Computed values

According to r2SCAN+rVV10, a surface Ir atom (bonded to O and 9 Ir, and to I of the adsorbate; 1.2 Å below the adsorbate-free surface's top heavy atom; one of 2 alike) beside intact adsorbed TiI4 on Ir(111), with a quarter layer of O in fcc hollows (2×2) (coverage 0.98 per nm²) (remark: at best metastable, as a reacted form is lower; a bond of the surface opens) has a d(Ir–O) of 2.02 Å, a minimum Ir–Ir bond length of 2.58 Å, an upper end of the Ir–Ir bond-length range of 2.97 Å and a bond length between surface Ir and adsorbate I of 2.80 Å.
According to HSE, Ga-site Si neighboring As-site O in gallium(III) arsenide (charge +1, spin 1/2, about C1 symmetry, nucleus: Ga with 4 As at 2.45 to 2.46 Å, 4.08 Å from the atom with the most spin) (remark: this charge is never the stable one) has an integrated spin magnetization in the atom's Voronoi volume of 0.024 electrons, a PAW-sphere s spin population of the atom of 0.007 electrons, an atomic p spin population ρp (PAW sphere) of 0.010 electrons and a d-orbital spin population in the atom's PAW sphere of 0.003 electrons.
According to PBEsol ΔSCF on HSE06 geometries, an added C atom (bonded to 4 C at 1.65 to 1.71 Å; 3.7 Å into the 4H-SiC from the interface) at C on Si's site (charge 0; 3.7 Å into the 4H-SiC from the interface) in a stack of nitrided SiO2 film on a 4H-SiC(11-20) substrate (remark: atoms' shifts narrowly missed their lab check; one small model of the interface) has a shift in the carbon 1s core-electron binding energy from its mean inside the pristine 4H-SiC of 3.36 eV, an initial-state part of ΔEB(C 1s) w.r.t. the mean EB of interior sites in 4H-SiC with the defect absent of 3.46 eV and a total minus initial-state C 1s core-level shift, both referenced to the mean line inside defect-free 4H-SiC of -0.10 eV.
At the rev-vdW-DF2 level, adsorbed TiCl4 on Al-terminated Al3Ti(110) carrying 17.1 pre-adsorbed H per nm² (1.4 nm² of surface per periodic cell) (remark: an adsorbed state may be short-lived; the search may have missed a lower arrangement of the layer) shows a nearest-neighbour Ti_ads–Al_surf distance of 3.07 Å, a nearest-neighbour Cl_ads–Al_surf distance of 2.35 Å and a maximum Ti-Cl bond length within the adsorbate of 2.49 Å.